Computed values

Q: What does PBEsol+SOC give for GdSnC (P4/nmm)?
A: The net spin moment is 2.24 μ_B/atom.

Task: estimate the SevenNet-0+D3(BJ) (machine-learned potential) result for ordered Hf0.25Zr0.75Cl2 (R3m) (remark: without LO-TO splitting).
Answer: highest-frequency Γ mode without LO–TO splitting 274 cm^-1

Task: estimate the DFT (r2SCAN) result for MnNi2 (Fd-3m) (remark: not the ground state).
Answer: V/N 12.0 Å³ per atom

Q: What does DFT (LDA) give for AgPCO (P21/m)?
A: The formation energy per atom is -0.09 eV atom⁻¹.

Task: estimate the v2-sregTM result for Ga2PtRhTi2 (P-6m2) (+1.6% biaxial strain in the (0001) plane).
Answer: density of electronic states g(E) within roughly 0.2 eV on either side of the Fermi level 0.545 states/eV per atom

Q: What does DFT (r2SCAN) give for Ir2La (Fd-3m) (remark: without LO-TO splitting)?
A: The highest-frequency Γ mode without LO–TO splitting is 188 cm^-1.

Task: estimate the LDA+SOC result for F2IK (P6_3/mmc) (-3% biaxial strain in the (10-10) plane) (remark: without LO-TO splitting).
Answer: highest-frequency Γ mode without LO–TO splitting 489 cm^-1

Q: What does HSE12s+SOC give for CaInLiY (F-43m) (on the lattice of CaLiScIn)?
A: The lowest optical phonon frequency at Γ (imaginary shown as negative) is 133.0 cm^-1.

Task: estimate the PET-OMat-S (machine-learned potential) result for Sc2GaAlN4 (P2/m) (+2% uniaxial strain along [100]).
Answer: E(ε) − E(0) 3.430 meV atom⁻¹ and σ (uniaxial, tension positive) 5.227 GPa

Q: What does vdW-DF2 give for L21 AlMnRh2 (remark: without LO-TO splitting)?
A: The highest-frequency Γ mode without LO–TO splitting is 257 cm^-1.

Q: What does r²SCAN+SOC give for CdF6LiRb (P312) (remark: doubtful: a missing or small moment may come from starting with too little spin, or none)?
A: The density of electronic states g(E) within roughly 0.2 eV on either side of the Fermi level is 1.090 states/eV per atom.

Task: estimate the TM result for Mg4Au4Al3Ga (P-43m).
Answer: V/N 19.5 Å³ per atom

Q: What does DFT-PBEsol give for Al4MoTi (Amm2)?
A: The V/N is 15.2 Å³ per atom.

Task: estimate the DD-RSH-CAM result for O4SnTi (Cmmm) (on the lattice of HfSnO4).
Answer: theoretical minimum direct energy gap 3.823 eV

Task: estimate the DFT (r2SCAN) result for Bi2Ca2O2Pb3 (P-4m2).
Answer: formation energy per atom -1.03 eV atom⁻¹

Q: What does DFT-PBEsol give for Al2As2In3P3 (Imm2) (on the lattice of In3Ga2P3As2) (remark: without LO-TO splitting)?
A: The highest-frequency Γ mode without LO–TO splitting is 407 cm^-1.

Task: estimate the MACE-MPA-0 (machine-learned potential) result for AsBa2SbZn (P2_1/m).
Answer: B0 28 GPa

Task: estimate the HSEsol result for Li2GaVO4 (I-4).
Answer: theoretical band gap 2.86 eV

Task: estimate the DFT-PBEsol result for AlCl6Cs2K (Fm-3m).
Answer: V/N 29.4 Å³ per atom

Task: estimate the rVV10 result for Ca2Rh3Zn (R-3m).
Answer: density of electronic states g(E) within roughly 0.2 eV on either side of the Fermi level 0.918 states/eV per atom

Q: What does DFT (r2SCAN) give for BBr2MgNaO3Zn (R3)?
A: The lowest optical phonon frequency at Γ (imaginary shown as negative) is 34.18 cm^-1, the average high-frequency dielectric constant is 2.481, the directionally averaged long-wavelength refractive index is 1.575 and the double refraction (ne − no) is 0.021.

Q: What does DFT-PBEsol give for ordered Sn0.25Ge0.125Si0.625 (P3m1) (+1.6% biaxial strain in the (0001) plane, other dimensions held) (remark: doubtful: the average over energy may be far from the value at the Fermi level itself, and can even change the other way)?
A: The density of electronic states g(E) within roughly 0.2 eV on either side of the Fermi level is 0.100 states/eV per atom.

Q: What does r²SCAN+SOC give for AlMoTi2 (Ama2)?
A: The density of electronic states g(E) within roughly 0.2 eV on either side of the Fermi level is 1.290 states/eV per atom.

Task: estimate the rMS-RPBEl result for Ni2Pt3Ru (P3m1).
Answer: net spin moment 0.40 μ_B/atom